Computed values

crystal; symmetry; case; method; remark; result
cesium cadmium bromide (CsCdBr3); P63/mmc; bromine self-interstitial; r2SCAN+rVV10 with HSE06 band edges; -; "number of unpaired spins in charge state +1 0.00; number of unpaired spins in charge state 0 1; number of unpaired spins in charge state -1 0.00"
CdBeSe2; Pna21; substitutional indium on the cadmium site; r2SCAN with HSE06 band edges; -; "number of unpaired spins in charge state +1 0.00; number of unpaired spins in charge state 0 1; number of unpaired spins in charge state -1 0.00"
ordered W0.875Mo0.125Se2; P-6m2; substitutional rhenium on the tungsten site, site 3k at 0.83 0.17 0.5; r2SCAN+rVV10 with HSE06 band edges; -; "number of unpaired spins in charge state +1 0.00; number of unpaired spins in charge state 0 1; number of unpaired spins in charge state -1 0.00"
SrSiN2; P21/c; vacancy on the silicon sublattice; r2SCAN with HSE06 band edges; -; "number of unpaired spins in charge state +2 0.00; number of unpaired spins in charge state +1 1; number of unpaired spins in charge state 0 0.00; number of unpaired spins in charge state -1 1; number of unpaired spins in charge state -3 1; number of unpaired spins in charge state -4 0.00"
brannerite-type magnesium metavanadate; C2/m; magnesium self-interstitial; r2SCAN with HSE06 band edges; further charges may be stable; "number of unpaired spins in charge state +2 0.00; number of unpaired spins in charge state +1 1"
AgGaSiS4; I-4; vacancy on the silver sublattice; r2SCAN with HSE06 band edges; further charges may be stable; "number of unpaired spins in charge state 0 1; number of unpaired spins in charge state -1 0.00"
CuAlSeS; I212121; interstitial H; r2SCAN with HSE06 band edges; -; "number of unpaired spins in charge state +1 0.00; number of unpaired spins in charge state 0 1; number of unpaired spins in charge state -1 0.00"
K2Zn(H2P2O7)2·2H2O; P-1; substitutional lithium on the zinc site; r2SCAN with HSE06 band edges; -; "number of unpaired spins in charge state +1 0.00; number of unpaired spins in charge state 0 1; number of unpaired spins in charge state -1 0.00"
Ag2CdSiTeSe3; Cm; vacancy on the tellurium sublattice; r2SCAN+rVV10 with HSE06 band edges; -; "number of unpaired spins in charge state +2 0.00; number of unpaired spins in charge state 0 0.00; number of unpaired spins in charge state -1 1; number of unpaired spins in charge state -2 0.00"
BaZn2(AsO4)2; P21/c; substitutional molybdenum on the arsenic site, site 4e at 0.45 0.7 0.07; r2SCAN with HSE06 band edges; -; "number of unpaired spins in charge state +1 0.00; number of unpaired spins in charge state 0 1"
layered perovskite lanthanum dititanate; P21; substitutional zirconium on the lanthanum site, site 2a at 0.28 0.1 0.61; r2SCAN with HSE06 band edges; -; "number of unpaired spins in charge state +1 0.00; number of unpaired spins in charge state 0 1"
silicon diselenide (SiSe2); P21/c; substitutional arsenic on the silicon site, site 4e at 0.34 0.15 0.72; r2SCAN+rVV10 with HSE06 band edges; -; "number of unpaired spins in charge state +1 0.00; number of unpaired spins in charge state 0 1; number of unpaired spins in charge state -1 0.00"
InTa(PO4)2(SO4); Cc; tantalum self-interstitial; r2SCAN with HSE06 band edges; -; "number of unpaired spins in charge state +3 0.00; number of unpaired spins in charge state +1 0.00; number of unpaired spins in charge state 0 1"
ordered Sc0.125Ga0.875N; Cm; substitutional europium on the scandium site; r2SCAN with HSE06 band edges; -; "number of unpaired spins in charge state +1 5; number of unpaired spins in charge state 0 6; number of unpaired spins in charge state -1 7"
BaZn(CO3)F2; P63/m; Zn vacancy; r2SCAN with HSE06 band edges; -; "number of unpaired spins in charge state -1 1; number of unpaired spins in charge state -2 0.00"
IrTe6Br3; R-3c; substitutional oxygen on the bromine site; r2SCAN+rVV10 with HSE06 band edges; further charges may be stable; "number of unpaired spins in charge state 0 1; number of unpaired spins in charge state -1 0.00"
Ba2TeSe2; I4/mmm; substitutional nitrogen on the selenium site; r2SCAN+rVV10 with HSE06 band edges; -; "number of unpaired spins in charge state +1 2; number of unpaired spins in charge state 0 1; number of unpaired spins in charge state -1 0.00"
CuInW2O8; C2/c; substitutional fluorine on the oxygen site, site 8f at 0.13 0.32 0.1; r2SCAN with HSE06 band edges; -; "number of unpaired spins in charge state +1 0.00; number of unpaired spins in charge state 0 1; number of unpaired spins in charge state -1 0.00"
hafnium oxide (HfO2); Pca21; substitutional calcium on the hafnium site; r2SCAN with HSE06 band edges; further charges may be stable; "number of unpaired spins in charge state 0 0.00; number of unpaired spins in charge state -1 1; number of unpaired spins in charge state -2 0.00"
Cu2MgSnS4; I-42m; V on Sn's site; r2SCAN with HSE06 band edges; -; "number of unpaired spins in charge state +1 0.00; number of unpaired spins in charge state 0 1; number of unpaired spins in charge state -1 2"
KAgO; I4/mmm; Sr on Ag's site; r2SCAN with HSE06 band edges; further charges may be stable; "number of unpaired spins in charge state +1 0.00; number of unpaired spins in charge state 0 1"
orthorhombic barium carbonate; Pnma; substitutional chlorine on the oxygen site, site 4c at 0.09 0.25 0.6; r2SCAN with HSE06 band edges; -; "number of unpaired spins in charge state +1 0.00; number of unpaired spins in charge state 0 1; number of unpaired spins in charge state -1 0.00"
bismuth copper oxyselenide (BiCuOSe); P4/nmm; copper on the bismuth site; r2SCAN with HSE06 band edges; further charges may be stable; "number of unpaired spins in charge state -1 1; number of unpaired spins in charge state -2 0.00"
BaGeSi3O9; P-6c2; vacancy on the oxygen sublattice, site 6k at 0.41 0.26 0.25; r2SCAN with HSE06 band edges; further charges may be stable; "number of unpaired spins in charge state +2 0.00; number of unpaired spins in charge state +1 1; number of unpaired spins in charge state 0 0.00"